monoclinic hafnium oxide, oxygen vacancy next to hafnium-site tungsten, charge +1, spin 1/2, on the O site with 4 Hf at a mean 2.20 Å, about C1 symmetry, nucleus: Hf with 6 O at 2.04 to 2.20 Å, 3.4 Å from the atom with the most spin by r2SCAN on HSE06 geometries (remark: hardly checked against measurements for such a metal; the isotropic part lacks core polarization) → A_iso(¹⁷⁷Hf) -20.9 MHz, ¹⁷⁷Hf anisotropic hyperfine parameter b (A∥ = a + 2b) -1.47 MHz